hexagonal trilithium phosphide in #194
functional: HSE06@PBE
theoretical E_g^dir: 2.882 eV